Computed values

GaAlSb2 (space group Pmn21), (100) surface, 8.7 Å film by GW (G₀W₀@r²SCAN) → theoretical electronic band gap 2.0 eV
AlZr4As (space group P4/mcc), (101) facet, d_slab = 4.2 Å by DFT (PBEsol) → theoretical electronic band gap 0.0 eV
CuRhYLa, (110) thin film, ca. 10 Å thick, outermost lanthanum exchanged for scandium by HISS → theoretical electronic band gap 0.0 eV
karrooite (MgTi2O5) (space group Cmcm) by LAK → theoretical electronic band gap 3.4 eV [observed: band gap 3.4 eV (pseudobrookite)]